## indium tin oxide (In<sub>3</sub>SnO<sub>6</sub>) in R-3
DFT-r2SCAN results
remark: without scattering by electrons; metallic, and in good metals electrons carry most of the heat; the lattice part leaves out scattering by electrons, so may be too high
carrier thermal conductivity at 300 K according to the Wiedemann–Franz law: 44.00 W m-1 K-1
κ<sub>ph</sub>,a (300 K, r2SCAN BTE): 4.77 W m-1 K-1
BTE-calculated b-direction phonon thermal conductivity κ<sub>ph</sub> at 300 K in r2SCAN: 4.77 W m-1 K-1
c-axis lattice thermal conductivity at 300 K from the Boltzmann transport equation with r2SCAN: 3.96 W m-1 K-1
average LTC at 300 K excluding isotope scattering, from r2SCAN Boltzmann transport calculations: 4.51 W m-1 K-1
maximum directional lattice thermal conductivity at 300 K from the Boltzmann transport equation with r2SCAN: 4.77 W m-1 K-1

## CoLaPO in P4/nmm
Boltzmann equation in the hybrid HSE06 results
remark: without scattering by electrons or spins, k-mesh untested; metallic, and in good metals electrons carry most of the heat; the lattice part leaves out scattering by electrons, so may be too high
PBEsol Wiedemann-Franz electronic thermal conductivity κ<sub>el</sub> at 300 K: 26.00 W m-1 K-1
ratio of maximum to minimum directional lattice thermal conductivity at 300 K from the Boltzmann transport equation with HSE06: 4.07
lattice contribution to the thermal conductivity at 300 K, minimized over direction (Boltzmann equation, HSE06 hybrid functional): 5.60 W m-1 K-1
Tr(κ<sub>ph</sub>)/3 at 300 K at the HSE06 level: 17.08 W m-1 K-1